{"compound": "tetragonal Cu2NiMo", "space_group": "P4mm", "method": "HSE", "second-order elastic constant C13 [GPa]": 135.2, "second-order elastic constant C33 [GPa]": 235.2, "second-order elastic constant C44 [GPa]": 103.6, "νH": 0.321, "longitudinal acoustic velocity (polycrystalline average) [km s⁻¹]": 5.449, "polycrystalline transverse sound velocity [km s⁻¹]": 2.796}
{"compound": "rhombohedral Cs3SbS3", "space_group": "R3m", "method": "GGA-PBEsol", "calculated minimum direct band gap [eV]": 2.552}
{"compound": "AsSCl", "space_group": "P63mc", "method": "PET-MAD-S 1.6+D3(BJ) (machine-learned potential)", "polycrystalline shear modulus in the Voigt-Reuss-Hill approximation [GPa]": 16.41, "aggregate Young's modulus Y (VRH) [GPa]": 41.13, "second-order elastic constant C11 [GPa]": 76.15, "second-order elastic constant C12 [GPa]": 32.61, "second-order elastic constant C13 [GPa]": 8.89, "second-order elastic constant C33 [GPa]": 31.33}
{"compound": "trigonal SnMgF6", "space_group": "P312", "method": "PET-MAD-S 1.6 (machine-learned potential)", "cell volume per atom [Å3/atom]": 12.4}